First-principles data

DFT (r2SCAN) run on NbGa₂ (space group Cmcm) finished: atomic volume = 16.2 Å3/atom